ordered Cd0.5Hg0.5Te in P3m1, no. 156; Stillinger-Weber (force field); bulk modulus 42 GPa
PtNiPd2Ge4 in Pm, no. 6; SevenNet-0 (machine-learned potential); bulk modulus 124 GPa
rock-salt InN in Fm-3m; PBE; bulk modulus 161 GPa [lab value: bulk modulus 163 GPa (rock-salt, high-pressure phase, zero-pressure value, energy-dispersive XRD)]
VZrHf2N4 in Cmmm, no. 65; PET-OMat-S (machine-learned potential); bulk modulus 249 GPa
ordered Si0.125Ge0.875 in P-43m, no. 215; GFN1-xTB (tight binding); bulk modulus 70 GPa
ordered InSb0.75P0.25 in P-43m, no. 215; AM05; bulk modulus 45 GPa
Ti2PdAg in Pmm2; MACE-MPA-0 (machine-learned potential); bulk modulus 130 GPa
ZnCdMgO3 in P2_1, no. 4; MACE-MPA-0+D3(BJ) (machine-learned potential); bulk modulus 112 GPa
full-Heusler SnNi2Mn; PBE; bulk modulus 142 GPa
TiTaW2 in Pmmm; PET-OMAD-S (machine-learned potential); bulk modulus 207 GPa
Cd3SeTe2 in I-4m2, no. 119; PBEsol; bulk modulus 44 GPa
WMoSe2Te2 in P-6m2; PBE+D3(BJ); bulk modulus 54 GPa